At the r2SCAN level, Ge2Nb2Ni in C2/m, No. 12 shows a real part of the relative permittivity at 633 nm of 5.8 and an imaginary part of the dielectric constant at a wavelength of 633 nm of 24.
According to r2SCAN, K3Ba2PaO6 in C2/m has an electron DOS mass mde of 9.0 m0, an effective density of states in the conduction band at 300 K of 6.8e+20 per cm³, an energy separation to the next conduction band of 0.37 eV, a hole effective mass mh* of 4.2 m0, a density-of-states mass md* for holes of 8.3 m0 and a valence-band effective DOS at 300 K of 6.1e+20 per cm³.
At the r²SCAN+rVV10 level, Cl6CsInSc in P312, No. 149 shows a CBM effective mass of 12.00 m0.
At the r²SCAN+rVV10 level, C4H14I6N2Pb in P21/c, No. 14 shows a ΔHf of -0.30 eV atom⁻¹.
At the r2SCAN level, Al4CaPd2Sr in Amm2, No. 38 shows a main component Vzz of the EFG tensor at Sr of -5.82 ×10²¹ V/m², a Sr quadrupolar asymmetry parameter ηQ of 0.97, a magnitude of the Sr quadrupole coupling constant of 42.9 MHz, a maximum strontium nuclear quadrupole resonance (NQR) frequency of 6.58 MHz, a main component Vzz of the EFG tensor at Ca of -2.95 ×10²¹ V/m² and a Ca quadrupolar asymmetry parameter ηQ of 0.84.
According to r²SCAN+rVV10, Bi2Cs2In in C2/m, No. 12 has a ⟨q_Bader⟩(Cs) of 0.67 e, a ⟨q_Bader⟩(In) of 0.19 e and a ⟨q_Bader⟩(Bi) of -0.76 e.
At the r2SCAN level, TiNiRuPt in Pmmm shows a C_abs/V of a small sphere in water (400–700 nm) of 7.2 μm²/μm³ and a C_abs/V of a small sphere in water (700–1350 nm) of 2.9 μm²/μm³.
According to r2SCAN, Co4Ga3Sc2 in C2/m, No. 12 has a Sc 3d contribution to N(EF) in states per eV per Sc atom of 0.26, a Co 3d contribution to N(EF) in states per eV per Co atom of 0.32, a Ga 4s contribution to N(EF) in states per eV per Ga atom of 0.019 and a Ga 4p contribution to N(EF) in states per eV per Ga atom of 0.17.
At the r2SCAN level, AlAu5Zn5 in P-1, No. 2 shows an average Bader volume per Au atom of 21.5 Å^3, an average Bader volume per Zn atom of 13.0 Å^3 and an average Bader volume per Al atom of 7.8 Å^3.
At the r²SCAN+rVV10 level, K2Sc2Sb2S in I4/mmm shows a cell volume per atom of 30.0 Å³/atom.
At the r2SCAN level, AlCrGe in Fdd2, No. 43 shows an ε2^inter(3 eV) of 28 and an ε2^inter(5 eV) of 15.
According to r2SCAN, Mn5W in F-43m, No. 216 has a density of states at the Fermi level of 0.69 per eV per atom.